Simulation summary

Formula; Case; Theory; Magnitude of the imaginary frequency [cm-1]
aqueous-phase TS2 for H3O⁺ acid hydrolysis of the In-As bond in the InAs model cluster In(OH)2(H2O)-AsH2; "3 further explicit waters, etchant at 1 mol/L, hydrolysis; at this point: In-As breaks"; B3LYP-D4/C-PCM; 42